Simulation summary

| Compound | Space group | System | Method | Remark | Result |
|---|---|---|---|---|---|
| rhombohedral Al2PAs | R3, #146 | C substituting for P (site 1 of 2), 1 in 8 | r2SCAN+rVV10 | - | substitution energy 2.48 eV |
| trigonal Y3Al4Ge2 | P31m, #157 | As substituting for Ge, 1 in 6 | vdW-DF2 | - | density of states within about 0.4 eV of the Fermi level 0.443 states/eV per atom |
| rhombohedral Y2MnZrS6 | R3, #146 | neutral interstitial S, 30-atom cell, from the pure elements | MACE-MPA-0 (machine-learned potential) | - | formation energy 0.67 eV |
| monoclinic TaSnS4 | P21/m, #11 | Sb substituting for Ta, 1 in 4 | rVV10 | - | density of states within about 0.4 eV of the Fermi level 0.279 states/eV per atom |
| orthorhombic Si4CGe3 | Pmm2, #25 | Pb substituting for Si (site 8 of 8), 12.5% Pb | TASK | - | density of states within about 0.4 eV of the Fermi level 0.113 states/eV per atom |
| epsilon-indium monoselenide | - | Sn substituting for Se (site 1 of 2), 1 in 16 | rVV10 | doubtful | substitution energy 2.32 eV |
| rhombohedral La2IrAg | R-3m, #166 | (11-20) surface plane, 4.2 Å film | PBEsol | - | work function 3.11 eV |
| tetragonal Ga2Al3Sb5 | I-4m2, #119 | (100) surface plane, 4.3 Å film | PET-MAD-S 1.6 (machine-learned potential) | - | surface energy 0.52 J/m2 |
| Mg2Co3Ga | - | thin film exposing the (10-10) face, about 8 Å thick (on the ordered crystal's own axes) | HSE06 | - | computed band gap 0.00 eV |
| orthorhombic Hf3CSb | Cmcm, #63 | (100) surface plane, 5.2 Å film | r²SCAN | - | computed band gap 0.00 eV |
| tetragonal Cs4TeHI | I4mm, #107 | - | PBEsol | - | shear modulus (Hill average) 5.13 GPa; Young's modulus (Hill average) 13.30 GPa; elastic constant C11 18.41 GPa; elastic constant C12 3.82 GPa; elastic constant C13 8.87 GPa |
| orthorhombic Ag2CdGeSTe3 | Ama2, #40 | - | PBEsol | - | formation energy -0.14 eV/atom |
| orthorhombic MnFe5PtPd | Amm2, #38 | Ni substituting for Pt, 1 in 4 | PBEsol | - | substitution energy 0.37 eV |
| Pd2Te2SeS | - | Cl substituting for Se in a sheet, 1 in 4 | r2SCAN+D3(BJ) | doubtful | work function 6.17 eV |
| ZnInAsSe | R3m | (11-20) surface, 4.2 Å film | HSE06 | - | computed band gap 2.65 eV |
| HfVGa | - | thin film exposing the (100) face, about 9 Å thick (on the ordered crystal's own axes), with Si for the outermost Ga | PBEsol | - | mean distance to the nearest neighbour 2.578 Å; height between the outermost atoms 7.276 Å; distance from a replaced site to the nearest atom of the rest of the film 2.503 Å |